WO3 (P21/c, No. 14); DFT (r2SCAN) (remark: doubtful: two programs disagree under PBEsol); average nearest-neighbor distance ⟨d_NN⟩: 1.787 Å; minimum first-shell distance around O: 1.752 Å
Cd2La2Sb2N (I4/mmm, No. 139), cell parameters taken from Mg2La2Sb2N; DFT (r2SCAN); average nearest-neighbor distance ⟨d_NN⟩: 2.598 Å; average of the 2 shortest interatomic distances from the Cd site: 2.290 Å
B1 PbSe, +3.6% [001]/[110] shear strain; hybrid DFT (HSE06); average nearest-neighbor distance ⟨d_NN⟩: 3.086 Å; minimum first-shell distance around Se: 3.086 Å; maximum first-shell Se–neighbour separation r_max: 3.086 Å
ordered HgS0.5Se0.5 (I-42d, No. 122), cell parameters taken from Cd2SSe; DFT (r2SCAN); average nearest-neighbor distance ⟨d_NN⟩: 2.575 Å; average of the 4 shortest interatomic distances from the Hg site: 2.601 Å
As4S5 (P21), on the lattice of P4S5; r2SCAN+D3(BJ); average nearest-neighbor distance ⟨d_NN⟩: 2.244 Å; average distance from the As site to its first coordination shell: 2.362 Å
cubic VFeSb, ε = +1.5% along [001], all other strain components zero; DFT (PBEsol); average nearest-neighbor distance ⟨d_NN⟩: 2.490 Å; minimum first-shell distance around V: 2.490 Å; maximum first-shell V–neighbour separation r_max: 2.490 Å
LaNiSb (F-43m, No. 216), cell parameters taken from LuNiSb; DFT (PBEsol); average nearest-neighbor distance ⟨d_NN⟩: 2.678 Å; average of the 4 shortest interatomic distances from the La site: 2.678 Å
RuPdO2 (R-3m, No. 166); DFT (r2SCAN); average nearest-neighbor distance ⟨d_NN⟩: 2.023 Å; cell parameter a: 2.871 Å; lattice parameter c: 19.29 Å
CdIn2SnN4 (I-42m, No. 121), cell parameters taken from CdIn2GeN4; DFT (r2SCAN); average nearest-neighbor distance ⟨d_NN⟩: 2.064 Å; average of the 4 shortest interatomic distances from the Sn site: 2.020 Å
KCuCl2 (I-42d, No. 122), +1.5% biaxial strain parallel to (001), zero out-of-plane strain; DFT (r2SCAN); average nearest-neighbor distance ⟨d_NN⟩: 2.557 Å; minimum first-shell distance around Cl: 2.347 Å; maximum first-shell Cl–neighbour separation r_max: 2.347 Å
MgAs2 (I4122, No. 98), +5.4% [110]/[001] shear strain; DFT (r2SCAN); average nearest-neighbor distance ⟨d_NN⟩: 2.522 Å; minimum first-shell distance around Mg: 2.634 Å; maximum first-shell Mg–neighbour separation r_max: 2.704 Å
Ti2Sn3S7Se3 (P3m1, No. 156), -1.5% uniaxial strain parallel to [11-20]; rVV10 (remark: doubtful: the cells may differ in a second way, such as a distortion that only some of them made, so their differences needn't come from the stated change); average nearest-neighbor distance ⟨d_NN⟩: 2.560 Å; minimum first-shell distance around S: 2.432 Å